Computed values

InGa2As3 (space group I-4m2), (100) facet, 6.2 Å film by PBE → specific surface energy 0.55 J m⁻²
antifluorite disodium telluride, point defect Li_i^{0}, 24-atom cell by PBE (remark: doubtful) → M_tot per cell 0.070 μ_B, largest on-site spin moment 0.025 μ_B
Ni2In3, slab cut parallel to the (0001) plane, about 10 Å thick, with Ga for the outermost In by vdW-DF → WF 4.48 eV
Sn3STe2 (space group P-3m1), point defect Te_S^{0}, 24-atom cell, from the pure elements by PBE → formation energy E_f 0.35 eV
TlGaAlP3 (space group Imm2), (010) facet, 4.0 Å film by PBE → ionization potential 5.29 eV
TaWN2 (space group Pmm2) by MACE-MPA-0 (machine-learned potential) → volume per atom 10.3 Å3/atom
TiReSi (space group P-62m), (10-10) surface, 7.8 Å film by PBE → WF 4.29 eV
CdO (space group F-43m), (110) surface, 5.4 Å film by SevenNet-l3i5 (machine-learned potential) → specific surface energy 0.73 J m⁻²; vs experiment: CdO (Fm-3m): mean surface energy = 0.5 J/m² (rough surface enthalpy from heat of dissolution of powder, heat of solution calorimetry)
ordered LiBiSe1.5S0.5 (space group Imm2), (100) facet, 8.4 Å film by RPBE → electron affinity 3.95 eV
PbGeO4, slab cut parallel to the (010) plane, about 10 Å thick ({110} on the underlying tetragonal axes), with Se for the outermost O by rev-vdW-DF2 (remark: doubtful: the cell isn't fully relaxed) → WF 5.81 eV
CaFe2Si4O12 (space group C2), point defect F_O (site 5 of 6), 1 in 24 by r²SCAN+rVV10 (remark: not the ground state) → M_tot per cell 19 μ_B, largest on-site spin moment 3.876 μ_B
C54 titanium digermanide (space group Fddd) by optB88-vdW (remark: doubtful: it includes the strain energy of another functional's geometry) → formation enthalpy -0.32 eV/atom
GaAl2N3 (space group Cm) by PBE → lattice parameter a 11.58 angstrom, b-axis length 3.158 angstrom, unit-cell parameter c 7.477 angstrom
Hf2AsO2Br (space group P21) by MACE-MPA-0+D3(BJ) (machine-learned potential) → θD from elastic constants 283.7 K
wurtzite zinc(II) sulfide (space group P6_3mc), (11-20) facet, 7.6 Å film by PBEsol → average nearest-neighbor distance 2.262 angstrom, height difference between the highest and lowest nuclei in the film 5.959 angstrom, minimum nearest-neighbour distance 2.237 angstrom
L10 NiCu, (101) facet, 12.0 Å film by PBE (remark: doubtful: it includes the strain energy of another functional's geometry) → specific surface energy 1.87 J m⁻²